Q: What does RPBE give for Pd impurity in the Σ7 (0001) twist GB of hcp Ru (Γ = 1/1.33 atoms/nm²) (remark: the same calculation in r2SCAN missed its lab check)?
A: The segregation energy from a substitutional site in bulk Ru (negative if bound) (most stable site) is -0.41 eV.

Q: What does RPBE give for the clean TiC(100) surface with an adsorbed Pd_4 cluster (lowest-energy structure found, unreacted with the surface) (remark: the same calculation in r2SCAN+rVV10 missed its lab check; this method wrongly makes the bulk metal magnetic)?
A: The energy per atom relative to the bulk metal is 0.26 eV.

Task: estimate the PBE0-D3(BJ) on r²SCAN+rVV10 geometries result for the reaction Si-H + CH3OH → Si-OCH3 + H2 of one molecule with one Si-H bond in a-Si:H with C_H = 10 at.% (simulation cell: H12Si108) (reaction at the bond whose TS lies lowest of those examined) (remark: barely checked against measurements; a learned potential made the glass; probably about 0.2 eV too low, to judge by coupled cluster on molecules).
Answer: activation barrier (from the molecule's lowest state beside the bond) 1.44 eV

Task: estimate the ωB97X-D3(BJ) result for the gas-phase ligand-exchange reaction Hf(C2H5)Cl3 + Zn(C2H5)2 → Hf(C2H5)2Cl2 + Zn(C2H5)Cl.
Answer: Hf-C distance (new bond in the first product) 2.19 Å, Hf-C Mayer bond order (new bond in the first product) 1.03, Hirshfeld charge on the Hf in the first product 0.69 e, Zn-Cl distance (new bond in the second product) 2.11 Å, Zn-Cl Mayer bond order (new bond in the second product) 1.02 and Hirshfeld charge on the Zn in the second product 0.50 e

Task: estimate the LAK with a full core hole on r²SCAN geometries result for an O atom (of a hydroxyl; neighbours Ga at 1.89 Å (which has 4 O), Ga at 2.11 Å (5 O); H at 0.971 Å; 0.97 Å from the defect) at interstitial H (charge +1; as a hydroxyl; nearest metals Ga at 2.4 Å, Ga at 2.5 Å, Ga at 3.2 Å, Ga at 3.2 Å and In at 3.5 Å) in amorphous In-Ga-Zn-O (In:Ga:Zn = 2:3:1) (1 eV broadening, energies calibrated against the measured ZnO peak) (remark: such values missed their lab check; a learned potential made the glass; includes a lasting rearrangement of the glass).
Answer: onset of the O K-edge absorption (where the cross-section reaches 0.25 Mb) 533.86 eV, centroid of the O K-edge absorption (over 528 to 548 eV) 539.19 eV, peak energy of the O K-edge absorption (1st of 2 peaks) 536.4 eV and peak energy of the O K-edge absorption (2nd of 2 peaks) 543.5 eV

Q: What does r²SCAN+rVV10//rev-vdW-DF2 give for the surface reaction Ir(acac)(CO)(ads) → Ir(CO)(ads) + acac(ads) on Ir(100) (acac: acetylacetonate) (remark: this method puts whole depositions too far uphill)?
A: The reaction energy (each species adsorbed separately) is -0.01 eV.

Q: What does HSE06 give for the (H_i + As_N) complex in α-gallium(III) nitride (charge 0, spin 1/2, about Cs symmetry, nucleus: N with 4 Ga at 1.93 to 1.95 Å, 4.75 Å from the atom with the most spin, mean of 2 alike) (remark: this charge is never the stable one)?
A: The principal ¹⁴N hyperfine value (smallest in size) is 4.78 MHz, the principal ¹⁴N hyperfine value (middle in size) is 4.80 MHz, the principal ¹⁴N hyperfine value (largest in size) is 5.97 MHz and the core-polarization part of the isotropic ¹⁴N hyperfine coupling is -0.29 MHz.

Task: estimate the harmonic transition-state theory on r²SCAN+rVV10//rev-vdW-DF2 result for the reaction AlCpCl* → Al(Cp)* + Cl* on Al/Ir-terminated IrAl(110) (remark: the same calculation in rev-vdW-DF2 missed its lab check on barriers; an adsorbate's ring lies on the surface, and has nearly left its metal).
Answer: log10 of the forward rate constant in s⁻¹ (200 °C) -0.9, log10 of the forward rate constant in s⁻¹ (300 °C) 1.8 and log10 of the forward rate constant in s⁻¹ (400 °C) 3.7

Q: What does HSE06 give for Ni_Al in zinc-blende aluminum arsenide (most stable configuration of each charge state) (remark: not checked against measurements)?
A: The change in formation energy at a hydrostatic volume change of -1.5% (charge -1, Fermi level at the valence band top) is -15 meV, the change in formation energy at a hydrostatic volume change of +1.5% (charge -1, Fermi level at the valence band top) is 11 meV, the change in formation energy at -2% biaxial strain in the (001) plane in the most favourable orientation (charge -1, Fermi level at the valence band top) is -123 meV, the change in formation energy at +2% biaxial strain in the (001) plane in the most favourable orientation (charge -1, Fermi level at the valence band top) is -150 meV, the change in formation energy at -1% strain under uniaxial stress along [110] in the most favourable orientation (charge -1, Fermi level at the valence band top) is -80 meV and the change in formation energy at +1% strain under uniaxial stress along [110] in the most favourable orientation (charge -1, Fermi level at the valence band top) is -54 meV.

Q: What does RPBE on r²SCAN geometries give for Cr migration by the interstitial mechanism in Zr in P63/mmc (remark: not checked against measurements; activation energies built on it missed their lab check)?
A: The migration barrier (along [001]) is 0.07 eV.

Task: estimate the PBEsol on r²SCAN geometries result for beryllium diffusing by the vacancy mechanism in NiAl (nickel monoaluminide) in Pm-3m (occupying the Al lattice site, associated with a missing Al atom) (remark: the same calculation in r2SCAN missed its lab check; an upper bound).
Answer: activation energy of diffusion at a fixed vacancy concentration 2.02 eV

Q: What does r2SCAN give for a Zn atom (bonded to 4 O; 3.30 Å from the defect) at an O vacancy holding one H (charge +1; as H on metal; the missing O was bonded to 2 Ga and 1 Zn; nearest metals Ga at 1.6 Å, Ga at 2.0 Å, Zn at 2.5 Å, Zn at 3.1 Å and Zn at 3.3 Å) in gallium zinc oxide (amorphous, 1 Ga per 1 Zn) (remark: not checked against measurements; a learned potential made the glass; without the cell's charged background, about 0.2 eV higher per unit of positive charge; with the core hole its sign may differ)?
A: The initial-state Zn 1s binding-energy shift (relative to its element's mean in the defect-free film) is 1.08 eV and the initial-state Zn 1s binding-energy shift (relative to the same atom without the defect) is 0.69 eV.

Q: What does HISS give for Ti on In's site in zinc-blende InP in F-43m (net spin 0 μB at charge +1 and 1 μB at charge 0) (remark: such values missed their lab check)?
A: The relaxation energy (charge +1, from the geometry of charge 0) is 0.25 eV, the Huang Rhys factor (charge +1, from the geometry of charge 0) is 8.8, the effective phonon energy (charge +1, along the +1/0 configuration coordinate) is 27 meV, the relaxation energy (charge 0, from the geometry of charge +1) is 0.25 eV, the Huang Rhys factor (charge 0, from the geometry of charge +1) is 9.0 and the effective phonon energy (charge 0, along the +1/0 configuration coordinate) is 27 meV.

Task: estimate the ωB97M-V on a saddle from the learned potential OrbMol-v2 result for the gas-phase reaction between TiI4 and SiHCl yielding the insertion product Ti(SiHClI)I3 (remark: not checked against measurements; DFT didn't confirm this saddle).
Answer: transition-state electronic energy relative to the separated reactants (singlet path, step 2 of 2) -133.0 kJ/mol

Task: estimate the r²SCAN with semicore states result for an O atom (bonded to 1 In and 3 Zn at 1.97 to 2.29 Å) in indium zinc oxide (amorphous, 5 In per 1 Zn) (quenched, defect-free, sample ID 6) (remark: such values missed their lab check; a learned potential made the glass).
Answer: quadrupole coupling C_Q of ¹⁷O -1.04 MHz

Task: estimate the r²SCAN with half a core hole result for an O atom (neighbours Ga at 1.80 Å (which has 4 O), Zn at 1.91 Å (5 O), Zn at 1.92 Å (4 O)) in amorphous In-Ga-Zn-O (In:Ga:Zn = 3:2:1) (non-defective cell, melt-quench realization 5, spectrum broadened by 1 eV, photon energies calibrated using the experimental ZnO peak) (remark: such values missed their lab check; a learned potential made the glass).
Answer: onset of the O K-edge absorption (where the cross-section reaches 0.25 Mb) 532.70 eV, centroid of the O K-edge absorption (over 528 to 548 eV) 538.97 eV, peak energy of the O K-edge absorption (1st of 2 peaks) 535.8 eV and peak energy of the O K-edge absorption (2nd of 2 peaks) 539.4 eV

Task: estimate the r²SCAN+rVV10 result for the ligand transfer F* + TiCl4 → Cl* + TiFCl3, which hands Cl to a top Cd atom (originally bonded to 7 F) on CdF2(111) (1.50 nm² cell) (remark: not checked against measurements).
Answer: energy of the most strongly bound state found (relative to the separated reactants) -2.39 eV and reaction energy (from the most strongly bound state found to the separated products) 1.41 eV

Q: What does PBEsol on r²SCAN geometries give for Mn_N in V2N (divanadium nitride) in P-31m (lowest-energy inequivalent site, rich limits bounded by the elemental phases or spontaneous vacancy formation, competing compounds not considered) (remark: not checked against measurements)?
A: The solution energy (V-rich, Mn from bulk Mn) is 2.61 eV and the solution energy (N-rich, Mn from bulk Mn) is 5.99 eV.

Task: estimate the LDA result for polar orthorhombic (Pca21) HfO2 with La on 6.25% of the cation sites and V on 6.25% of the cation sites (stress-free, one quasi-random Hf28La2V2O64 cell, single domain, axis 1 the long one and 3 along the polarization as counted from fluorite) (remark: not checked against measurements).
Answer: piezoelectric constant e31 -1.68 C/m², piezoelectric constant e32 -1.46 C/m², piezoelectric constant e15 0.27 C/m² and piezoelectric constant e24 0.97 C/m²

Task: estimate the rev-vdW-DF2 result for the band of the Ga-O stretch of OH bonded to Ga (the lower in wavenumber of 2 such; one mode per cell) at the reacting site before the step O-H* + O-AlCl2* → (O)2AlCl* + HCl (earlier: AlCl3 monomer binds at O-H and loses Cl as HCl) on amorphous InGaZnO4 surface with 6.9 OH groups per nm² (supercell cross-section 1.2 nm²) (remark: one small patch, and a learned potential made the glass; other bonds also changed, which the equation doesn't show).
Answer: mean length of the stretching bonds 1.833 Å

Q: What does r²SCAN+rVV10 on r²SCAN geometries give for interstitial Au in amorphous SiO2 (midgap Fermi level) (remark: not checked against measurements; a learned potential made the glass)?
A: The most stable charge state is 1 e.

Task: estimate the r²SCAN on HSE06 geometries result for Fe_Hf in HfZrO4 (HZO) in Pc (polar orthorhombic phase, Hf and Zr in alternate (001) planes, charge +1, spin 5/2, about C1 symmetry, nucleus: Fe with 6 O at 1.86 to 2.16 Å, part of the defect and with the most spin) (remark: a lower, rearranged state exists).
Answer: net spin on the atom (in its Voronoi cell) 3.485 electrons

Task: estimate the r2SCAN result for a pair of substitutional titanium (replacing niobium) and interstitial oxygen atoms in Nb (niobium metal) in Im-3m (supercell of 108 sites, pair distance 3.69 Å, 2 shared host neighbours, O with 6 neighbouring Nb).
Answer: shortest O-Nb distance 2.05 Å

Q: What does r²SCAN with HSE06 band edges give for Sr on Nb's site in ferroelectric LiNbO3 in R3c (with the pure elements as reservoirs) (remark: not converged with the cell's size; not checked against measurements)?
A: The formation energy with Fermi level in mid gap is 5.36 eV and the most stable charge with Fermi level in mid gap is -3 e.